Calculated properties

Within r2SCAN+rVV10, antimony thiophosphate (space group P-1, #2) is found to have a formation enthalpy of -0.32 eV/atom. Within r²SCAN, Tm3Y2Pt4 (space group P21/c, #14) (remark: 4f levels left out) is found to have a theoretical bandgap of 0.00 eV. Sc6N5(1 0 -1) (space group C2/m, #12) was studied in r²SCAN, where its work function Φ equals 2.50 eV. Within RPA, on RPBE's structures, PmAg2Cd(1 1 0) (space group Fm-3m, #225) is found to have a CO adsorption energy E_ads calculated within the random-phase approximation (RPA) of -0.88 eV. A neutral missing Sc atom in Sc11Ge10 (space group I4/mmm, #139) was studied in r²SCAN, where its net magnetic moment of the vacancy supercell relative to the pristine supercell equals 0.00 μB. Within r²SCAN, CaZnAl3 (space group I4mm) is found to have a shear modulus of 53 GPa and an E of 126 GPa. Within r2SCAN+rVV10, against HSE06's band edges, Ag on the Cd site in Cd2ZnTe3 (space group Cc, #9) is found to have an acceptor ionization energy of 0.14 eV and a trap depth of the deepest defect level, relative to the nearest band edge of 0.14 eV. Within r²SCAN, MnZr23N12 (space group Pmm2, #25) is found to have a theoretical bandgap of 0.00 eV. Na3MoO4 (space group P-1, #2) was studied in r2SCAN+U, where its atomic volume equals 12.0 Å³ per atom. Within a calculation of effective masses (r2SCAN on HSE06's structure, without spin-orbit coupling), chalcopyrite CuBSe2 (space group I-42d, #122) is found to have a ⟨mh*⟩ of 0.62 m_e, a mh* along the lightest direction of 0.47 m_e, an effective hole mass mh* along the direction of largest mass of 0.73 m_e, a hole DOS mass of 0.60 m_e, a VB1–VB2 splitting at the VBM of 0.31 eV and a minimum splitting between the top two valence bands near the VBM of 0.26 eV. Within r²SCAN, ZnTi3N2 (space group P63/mmc, #194) is found to have a formation enthalpy of -1.41 eV/atom. La7Cu16InO32(2 0 -1) (space group C2, #5) was studied in r²SCAN (remark: may be polar), where its specific surface energy equals 1.19 J m⁻². Ti3InO (space group Pm-3m, #221) was studied in r²SCAN, where its theoretical density equals 6.15 g/cm3, its energy relative to the most stable decomposition products equals 52 meV per atom, its E_coh equals 5.09 eV/atom and its density of states at the Fermi energy equals 0.63 per eV per atom. Within r2SCAN+rVV10, Mg3TiIn8Sn4As16 (space group I-4m2) is found to have a net magnetization of 0.00 μB per atom. Within GW (G₀W₀@r2SCAN), SrMg2N2 (space group P-3m1, #164) (start: r²SCAN) is found to have a theoretical bandgap of 3.36 eV. GdTiO3(1 0 0) (space group Pnma, #62) was studied in r2SCAN+U (remark: with the H2O split), where its adsorption energy for H2O bound to a cationic metal or metalloid centre equals -2.01 eV and its CO adsorption energy minus H2O adsorption energy on a metal/metalloid cation equals 0.82 eV. Within r²SCAN, BaAu3Ga2 (space group Pnma, #62) is found to have a theoretical density of 10.90 g/cm3, an energy relative to the most stable decomposition products of -12 meV per atom, an E_coh of 3.58 eV/atom and a density of states at the Fermi energy of 0.49 per eV per atom. Within HSE, CsZn4P3 (space group P4/mmm, #123) is found to have a theoretical minimum vertical gap between the valence and conduction bands of 0.89 eV and a theoretical electronic band gap Eg with SOC included of 0.87 eV. LaPd (space group Cmcm, #63) was studied in r²SCAN, where its formation enthalpy equals -0.85 eV/atom. In experiments on it, the formation enthalpy is -150 kJ/mol (298 K, high temperature calorimetry). chalcopyrite magnesium silicon arsenide was studied in HSE06 with spin-orbit coupling where it matters, averaged at 300 K, over all directions, where its ⟨mh*⟩ (HSE06) equals 0.37 m_e. The (001) surface of VMo4Si3 (space group I4/mcm) was studied in r²SCAN, where its specific surface energy equals 2.49 J m⁻². Within r²SCAN, SrInAs (space group Pnma) is found to have a theoretical bandgap of 0.00 eV. Sc5Se7 (space group P-1, #2) was studied in r2SCAN+rVV10, where its Wulff-shape surface energy Σγ_hkl A_hkl/ΣA_hkl equals 0.656 J m⁻², its percentage area of the main crystallographic form in the equilibrium habit equals 28 %, its flatness of the minimum-surface-energy crystal shape equals 1.1, its elongation of the equilibrium crystal habit equals 1.08, its degree of sphericity of the equilibrium crystal habit equals 0.86 and its 5 nm particle formation energy equals -1.836 eV/atom. BeGa2Te4 (space group I-4, #82) was studied in r2SCAN+rVV10, where its atomic volume equals 28.3 Å³ per atom.